- Zn4CuPd3Sr2 (P-4m2), Au(Zn) defect (site 3 of 3), 25% Au doping: r2SCAN meta-GGA density of electronic states g(E) within roughly 0.4 eV on either side of the Fermi level 0.326 states/eV per atom
- ZnSr2Ba (C2/m), O(i)⁰ defect, 32-atom cell, chemical potentials of the pure elements: r2SCAN+D3(BJ)-ATM formation enthalpy -5.48 eV
- AuPS2 (Pm): HSE06+D3 atomic volume 23.0 Å³ per atom
- BiIn2Ni2 (P3m1): MS-PBEl density of electronic states g(E) within roughly 0.4 eV on either side of the Fermi level 0.499 states/eV per atom
- B3N2P (I-4m2), (100) facet, 5.5 Å slab: r2SCAN meta-GGA calculated minimum direct energy gap 1.705 eV
- ScSH (P-6m2), (11-20) facet, 8.7 Å slab: HSE03 E_vac − E_VBM 5.60 eV
- Zn6SeTe5 (Pm), V(Te)⁰ defect (site 4 of 5), supercell size: 24 atoms: HSEsol calculated widest band gap in the vicinity of the Fermi level 1.157 eV, calculated electronic gap between occupied and empty levels 1.157 eV
- ordered GaAs0.6Sb0.4 (I-4m2), Ga(As)⁰ defect (site 1 of 2), supercell size: 30 atoms: optB86b-vdW calculated electronic gap between occupied and empty levels 0.000 eV
- Sc3Pt2Ga3, (10-10) film, about 12 Å thick (on the ordered crystal's own axes), with Ir for the outermost Pt: HISS density of electronic states g(E) within roughly 0.2 eV on either side of the Fermi level 0.427 states/eV per atom
- Al3PAs2 (C2), (100) facet, 5.9 Å slab: optPBE-vdW electron affinity χ 5.13 eV
- Zr6O11 (Pmm2): GAM calculated widest band gap in the vicinity of the Fermi level 2.064 eV, calculated electronic gap between occupied and empty levels 0.615 eV
- Al3Ni2IrY3 (P-62m), (10-10) facet, 6.0 Å slab: BLYP (remark: doubtful: it includes the strain energy of another functional's geometry) surface energy per unit area 1.23 J m⁻²
- Ga3Y10Sb3 (P-62m): r2SCAN meta-GGA a-axis lattice constant 8.757 Å, c lattice constant 6.532 Å
- Ni4Co3Mo (I4/mmm), (100) facet, 8.7 Å slab: EAM (force field) surface energy per unit area 1.94 J m⁻²
- InAgCa2 (Fm-3m), In(Ag)⁰ defect, supercell size: 32 atoms: r2SCAN meta-GGA density of electronic states g(E) within roughly 0.4 eV on either side of the Fermi level 0.561 states/eV per atom
- AlCu2Ta (P4mm), V(Al)⁰ defect, supercell size: 32 atoms: DFT (PBEsol) density of electronic states g(E) within roughly 0.4 eV on either side of the Fermi level 0.486 states/eV per atom
- FeTaTe2 (P3m1): r2SCAN+rVV10 magnetic moment per atom 0.24 μB per atom
- Y5Sn3 (P63/mcm), Sr substituting for Y (15-fold site), 1 in 20: BEEF-vdW (remark: doubtful: it includes the strain energy of another functional's geometry) ΔE_sub 0.63 eV
- Pd3PtAu2Zn2 (I4mm): SG4 (remark: doubtful: it includes the strain energy of another functional's geometry) E_f -0.34 eV per atom
- Pt8LaSr3 (Cm), La(Sr)⁰ defect (next to 1 La, 12 Pt and 3 Sr), 36-atom cell, chemical potentials of the pure elements: PET-OMAD-S (machine-learned potential) formation enthalpy -0.95 eV
- Sn4AgAuNiCo (Cm): HSE06 hybrid DFT atomic volume 19.4 Å³ per atom
- GaCrAg2O4 (C2/m), V(O)⁰ defect (next to 1 Ag and 3 Ga), supercell size: 32 atoms: PBEsol+DMFT long-time d-shell moment in the paramagnet (maximum over sites) 2.909 Bohr magnetons, maximum equal-time d-shell moment 3.056 Bohr magnetons
- CuCo3 (Pmmn): HSE06 hybrid DFT (remark: doubtful: the cell isn't fully relaxed) E_f -0.01 eV per atom
- Sb2Se3 (P21/c): rVV10 hole conductivity effective mass (directional harmonic mean) 0.498 m0
- Al3CuPd2 (P4/mmm): DFT (PBEsol) E_f -0.67 eV per atom
- CoO (P63mc), (10-10) facet, 7.0 Å slab: DFT (PBEsol) (remark: not the ground state) surface energy per unit area 0.45 J m⁻²
- IrLaO4 (P21/c): r2SCAN meta-GGA E_f -2.04 eV per atom
- Sn3AuNa2 (P63/mmc), V(Na)⁰ defect (16-fold site), 24-atom cell, chemical potentials of the pure elements: PBEsol+D3 (remark: doubtful: it includes the strain energy of another functional's geometry) formation enthalpy 1.38 eV
- W4V5 (I4/mmm): PET-MAD-S 1.6 (machine-learned potential) atomic volume 14.6 Å³ per atom
- Al6Ni3Pt (P3m1), (11-20) facet, 8.1 Å slab: HSE06 hybrid DFT density of electronic states g(E) within roughly 0.2 eV on either side of the Fermi level 0.302 states/eV per atom
- Al6MnSi2 (P-62m), (10-10) facet, 17.7 Å slab: HSE12s calculated E_gap 0.00 eV
- Pt2IrY3Mg3 (P-62m): r2SCAN meta-GGA density of electronic states g(E) within roughly 0.2 eV on either side of the Fermi level 0.620 states/eV per atom